DFT results

Mg2RhSnSbO8 [C2] | HSE06 | calculated smallest direct gap 3.72 eV | ρ 5.66 g/cm3 | E_compound − E_competing phases 21 meV per atom
Th13O14Te12 [P-3m1] | HSE06 | calculated smallest direct gap 1.95 eV
NaAg16Hg6RuSi8O32 [C2] | HSE06 | calculated smallest direct gap 1.49 eV
Sb4TeSe5 [P2_1/c] | HSE06 | calculated smallest direct gap 1.45 eV | calculated band gap with SOC 1.26 eV